First-principles data

compound & system & theory & remark & result \\
\hline
one H sitting in an O vacancy of amorphous Sn-Zn oxide having Sn:Zn = 1:1 & mean across sites, E$_F$ at CBM, reservoirs ½O$_2$ and ½H$_2$ & DD-PBE0 & a learned potential made the glass; not checked against measurements & defect formation energy E^f[X^q] for q = +1 3.34 eV \\
O vacancy in the near-interface region of the SiO$_2$/4H-SiC stack with polar interfaces, model 3 & 0.6 Å into the amorphous SiO2 from interface 2, the C face, (000-1), of 4H-SiC against SiO2, at a site bonded to 1 C + 1 Si, Fermi level at the VBM of 4H-SiC, against O2 molecules & HISS & one site in one model; not converged with the cell's size; not checked against measurements & E^f (q = +2) 4.05 eV; E^f (q = 0) 2.30 eV \\
one H atom captured in an O vacancy in a-InSiZnO_x (In:Si:Zn = 3:1:2) & mean across sites, E$_F$ at CBM, reservoirs ½O$_2$ and ½H$_2$ & DFT (r2SCAN) & a learned potential made the glass; not checked against measurements & defect formation energy E^f[X^q] for q = +1 2.95 eV \\
adsorbed Ru(CH$_3$)Cl(CO)$_3$ on Al/Ru-terminated RuAl(110) & - & optB88-vdW//rev-vdW-DF2 & the same calculation in rev-vdW-DF2 missed its lab check & energy of formation from Ru(s), CH$_4$(g), H$_2$O(g), HCl(g) and H$_2$(g) 2.04 eV \\
atomic H adsorbate on Si-terminated IrSi(011), indexed with b < a < c, with a preadsorbed Si density of 7.6 per nm² & simulation cell of 1.57 nm² in the surface plane & r2SCAN+rVV10//rev-vdW-DF2 & the same calculation in rev-vdW-DF2 missed its lab check on clean surfaces & formation energy with H$_2$(g) as the reference state -0.66 eV; change in adsorption energy relative to the clean surface (positive = weaker binding) -0.13 eV \\
In substituting for Al near the a-Al$_2$O$_3$/a-InGaZnO$_4$ interface & 1.4 Å into the amorphous Al2O3 from interface 2, at a site bonded to 4 O, Fermi level at the VBM of amorphous InGaZnO4, against tetragonal In and fcc Al & HISS & one site in one model; a hybrid's energy for a metal is a doubtful reference; not checked against measurements & E^f (q = 0) 4.59 eV \\
oxygen interstitial close to the amorphous HfO$_2$/amorphous SiO$_2$ interface & 6.0 Å inside a-HfO$_2$ from interface 1, coordinated by 2 O (q = +2) or 3 Hf (q = -2), E$_F$ = E$_V$ of a-HfO$_2$, O$_2$ molecule reference & hybrid DFT (HSE06) & one site in one model; not checked against measurements & E^f (q = +2) -1.85 eV; E^f (q = +1) -0.50 eV; E^f (q = 0) 0.92 eV \\
CH3C adsorbed on Ir(100) & - & r2SCAN+rVV10//rev-vdW-DF2 & the same calculation in rev-vdW-DF2 missed its lab check & E$_{form}$ using CH$_4$ gas and H$_2$ gas as references 0.63 eV \\
OOH coadsorbed with EtCp on Ru(0001) (EtCp preadsorbed at 1.9 nm⁻²) & simulation cell of 1.59 nm² in the surface plane & RPBE//rev-vdW-DF2 & the same calculation in rev-vdW-DF2 missed its lab check on clean surfaces; an adsorbed state may be short-lived & E$_{form}$ using H$_2$O gas and H$_2$ gas as references 3.56 eV \\
interstitial H near the interface of Si3N4 on the polar faces of Al0.25Ga0.75N & 5.7 Å into the amorphous Si3N4 from interface 2, the N face, (000-1), of Al0.25Ga0.75N against Si3N4, bonded to 1 N at charge +1, bonded to 1 Si at charge -1, Fermi level at the VBM of Al0.25Ga0.75N, against H2 molecules & DFT (r2SCAN) & one site in one model; its rebonding leaves an atom further out short of a bond; the H stays a proton, with its electrons on the stack's own atoms; not checked against measurements & E^f (q = 0) 2.13 eV \\
O_i in a-In-Ga-O (In:Ga = 3:1) & site hosting a peroxo group at defect charge 0, one O neighboring Ga at 2.04 Å and In at 2.14 Å, its partner three In at 2.16, 2.32 and 2.40 Å, Fermi level at the bottom of the conduction band, with respect to 1/2 O$_2$ & HISS & a learned potential made the glass; not checked against measurements, and a related check on crystals missed; one site in one model; includes a lasting rearrangement of the glass & defect formation energy E^f[X^q] for q = -2 -0.90 eV \\
V_Si near the interface of HfO$_2$-capped SiO$_2$ on Si(001) & d = 4.4 Å into Si, interface 1, upper Si (001)/SiO$_2$, 4 Si neighbours bonded to the site, E$_F$ = VBM(Si), referenced to Si & HISS & one site in one model; a nearby site is lower; a lower state of another sort isn't counted; a broken-symmetry spin state; not checked against measurements & E^f (q = 0) 4.44 eV \\
interstitial F in amorphous InGaZnO4 (cooled at 270 K/ps) & at a site where it rests at charge -1 as a fluoride ion, with F bonded to Ga at 1.97 Å, In at 2.18 Å, Fermi level at the conduction band minimum, against ½F2 & HSE06 (relaxed in HSE06) & a learned potential made the glass; not checked against measurements; one site in one model & defect formation energy E^f[X^q] for q = -1 -3.32 eV \\
NH2NH adsorbed on Mo(110) precovered with 1.1 PhMe per nm² & 1.75 nm² cell & r2SCAN+rVV10//rev-vdW-DF2 & the same calculation in rev-vdW-DF2 missed its lab check on clean surfaces & E$_{form}$ using NH$_3$ gas and H$_2$ gas as references -0.20 eV \\
Cl interstitial in 1:2:1 (In:Ga:Zn) amorphous In-Ga-Zn oxide & site where it sits as a chloride ion in charge state -1, Cl bonded to Zn at 2.30 Å and In at 2.82 Å, E$_F$ at the CBM, relative to ½Cl$_2$ & DD-PBE0 & a learned potential made the glass; not checked against measurements; one site in one model & defect formation energy E^f[X^q] for q = -1 -0.55 eV \\
interstitial oxygen near the interface between amorphous Al$_2$O$_3$ and monolayer MoS$_2$ & 5.5 Å into the amorphous Al2O3 from interface 1, bonded to 2 Al + 1 O at charge +1, bonded to 3 Al at charge -2, Fermi level at the VBM of monolayer MoS2, against O2 molecules & HSE06+D3(BJ) & one site in one model; not converged with the cell's size; its depth differs with its charge; not checked against measurements & E^f (q = -2) 2.39 eV \\
silver interstitial close to the amorphous HfO$_2$/amorphous InGaZn$_4$O$_7$ interface & 3.7 Å into the amorphous InGaZn4O7 from interface 2, bonded to 4 O at charge +5, bonded to 3 O + 3 Zn at charge +1, Fermi level at the VBM of amorphous InGaZn4O7, against fcc Ag & HISS & one site in one model; a hybrid's energy for a metal is a doubtful reference; not checked against measurements & E^f (q = +1) -1.71 eV \\
SiH3 adsorbed on Si-terminated MnP-type RhSi(011) (axes b < a < c) precovered with 4.4 CH2CHCH2 per nm² & simulation cell of 1.58 nm² in the surface plane & RPBE//rev-vdW-DF2 & the same calculation in rev-vdW-DF2 missed its lab check on clean surfaces & E$_{form}$ using SiH$_4$ gas and H$_2$ gas as references 0.27 eV \\
carbon interstitial close to the amorphous Al$_2$O$_3$/amorphous InGaZn$_4$O$_7$ interface & 1.8 Å into the amorphous InGaZn4O7 from interface 1, bonded to 3 O at charge +4, bonded to 1 O + 2 Zn at charge 0, Fermi level at the VBM of amorphous InGaZn4O7, against graphite & DFT (r2SCAN) & one site in one model; not checked against measurements & E^f (q = +1) 2.73 eV \\
SiH$_2$Cl adsorbate on Si-terminated TaSi$_2$(10$\bar{1}$2) bearing 7.9 Br atoms nm⁻² & simulation cell of 1.53 nm² in the surface plane & optB88-vdW//rev-vdW-DF2 & the same calculation in rev-vdW-DF2 missed its lab check on clean surfaces; the surface itself rearranges; the layer rearranges into a higher form than its reference, and a lower one may exist; an adsorbed state may be short-lived; the layer has a lower arrangement that the search missed; may include a further rebuilding of the surface & E$_f$ [SiH$_4$(g)/HCl(g)/H$_2$(g) reference] -0.70 eV; change in adsorption energy relative to the clean surface (positive = weaker binding) 0.88 eV \\
oxygen interstitial close to the amorphous HfO$_2$/amorphous InGa$_3$Zn$_2$O$_8$ interface & 1.1 Å into the amorphous InGa3Zn2O8 from interface 1, bonded to 1 Hf + 1 O at charge +2, bonded to 1 Ga + 1 Hf + 1 In at charge -2, Fermi level at the VBM of amorphous InGa3Zn2O8, against O2 molecules & HISS & one site in one model; not checked against measurements & E^f (q = +2) -3.01 eV; E^f (q = +1) -1.06 eV; E^f (q = 0) 0.68 eV \\
Pt adatom bearing a cyclic CH$_2$CH$_2$CHCHCH$_2$CHCHCH ligand on Pt(111) & - & optB88-vdW//rev-vdW-DF2 & the same calculation in rev-vdW-DF2 missed its lab check & formation energy with Pt(s), CH$_4$(g) and H$_2$(g) as reference states 6.71 eV \\
Ni(CH$_2$CHCH$_2$)(CH$_2$CCH$_2$) adsorbate on delta-Ni$_2$Si(100) indexed with b < a < c, Ni termination, precovered with SiCl at 8.6 nm⁻² & simulation cell of 1.05 nm² in the surface plane & RPBE//rev-vdW-DF2 & the same calculation in rev-vdW-DF2 missed its lab check on clean surfaces; the surface itself rearranges; the layer rearranges into a lower form than its reference; an adsorbed state may be short-lived & formation energy with Ni(s), CH$_4$(g) and H$_2$(g) as reference states 9.98 eV \\
atomic P adsorbed on Al/Cu-terminated η2-CuAl(001) (axes b < c < a) & - & rev-vdW-DF2 & this method missed its lab check & E$_{form}$ using PH$_3$ gas and H$_2$ gas as references -1.37 eV \\
atomic N adsorbed on Si-terminated NbSi$_2$(10$\bar{1}$2) precovered with 3.9 Si per nm² & simulation cell of 1.53 nm² in the surface plane & r2SCAN+rVV10//rev-vdW-DF2 & the same calculation in rev-vdW-DF2 missed its lab check on clean surfaces; the surface itself rearranges; the search may have missed a lower arrangement of the layer & E$_{form}$ using NH$_3$ gas and H$_2$ gas as references 0.00 eV; change in adsorption energy relative to the clean surface (positive = weaker binding) 0.28 eV \\
a Ge vacancy near the interface of SiO2 on Si0.5Ge0.5(001) strained to Si & 3.7 Å into the Si0.5Ge0.5 from interface 1, at a site bonded to 1 Ge + 3 Si, Fermi level at the VBM of Si0.5Ge0.5, against Ge & DFT (r2SCAN) & one site in one model; not checked against measurements & E^f (q = 0) 2.18 eV; E^f (q = -1) 2.47 eV; E^f (q = -2) 2.96 eV \\
near-interfacial V_O in an amorphous ZrO$_2$/SiO$_2$ bilayer, both layers amorphous & distance to interface 2 = 5.6 Å, in a-SiO$_2$, Si coordination number 2, E$_F$ − E$_{VBM}$(a-ZrO$_2$) = 0, μ from the O$_2$ molecule & HISS & one site in one model; includes a wider rearrangement of the stack; not checked against measurements & E^f (q = +1) 2.55 eV \\
one N atom replacing one O atom in amorphous Ga-Zn oxide (Ga:Zn atomic ratio 1:1) & mean for 3 sites with 2 gallium and 1 zinc next to the defect anion, Fermi level at the bottom of the conduction band, ½N$_2$ and ½O$_2$ as references & hybrid DFT (HSE06) & a learned potential made the glass; not checked against measurements, and a related check on crystals missed & defect formation energy E^f[X^q] for q = -1 3.42 eV \\
CF$_3$C(O)CC(CF)O* on Al/Cu-terminated θ-CuAl$_2$(101) & - & r2SCAN+rVV10//rev-vdW-DF2 & the same calculation in rev-vdW-DF2 missed its lab check & formation energy ΔE$_f$ with respect to gaseous H$_2$O, CH$_4$, HF and H$_2$ 9.34 eV \\
Rh adatom bearing a cyclic CH$_2$CH$_2$CHCHCH$_2$CHCHCH ligand on Rh(100) & - & optB88-vdW//rev-vdW-DF2 & the same calculation in rev-vdW-DF2 missed its lab check & formation energy with Rh(s), CH$_4$(g) and H$_2$(g) as reference states 6.87 eV \\
Al(CH3)2 adsorbed on Al/Sc-terminated Al3Sc(111) precovered with 2.5 (MeCp) per nm² & simulation cell of 2.03 nm² in the surface plane & optB88-vdW//rev-vdW-DF2 & the same calculation in rev-vdW-DF2 missed its lab check on clean surfaces; the surface itself rearranges; may include a further rebuilding of the surface & formation energy with Al(s), CH$_4$(g) and H$_2$(g) as reference states 0.58 eV \\
oxygen interstitial close to the amorphous Al$_2$O$_3$/amorphous In$_3$GaZn$_2$O$_8$ interface & 2.9 Å into the amorphous Al2O3 from interface 2, bonded to 2 Al + 1 In at charge +2, bonded to 2 Al + 1 Zn at charge -2, Fermi level at the VBM of amorphous In3GaZn2O8, against O2 molecules & hybrid DFT (HSE06) & one site in one model; the defect moves or rebonds away from this site; not checked against measurements & E^f (q = +1) 0.24 eV; E^f (q = 0) 1.16 eV \\